Simulation summary

ωB97M-V/SMD//B3LYP-D4 run on wet-etch step in which water, with the help of HF(aq), cleaves the B-O bond of B(OH)2-OSi(OH)3 (model cluster for borosilicate glass), 3 extra explicit H2O, [etchant] = 1 M, associative pathway (remark: this method missed its lab check) finished: ΔGIM relative to the sum of the isolated reactants (adduct intermediate, T = 25 °C) = 37.2 kJ/mol
ωB97M-V/C-PCM//B3LYP-D4 run on reaction of HF with GaCl2(H2O)–NH2 (model compound for GaN) that cleaves the Ga–N linkage in aqueous solution, with 3 extra explicit water molecules and 1 M etchant, route where the new group first attaches to the metal (remark: this method missed its lab check; includes the metal's uptake of water; the metal may hold too few waters) finished: Gibbs free energy of the intermediate (bond intact, new non-water ligand on the metal) relative to the separated reactants at 25 °C = -11.1 kJ/mol, ΔG(separated reactants → TS2) for Ga–N bond cleavage with transfer of hydrogen at 25 °C = 36.5 kJ/mol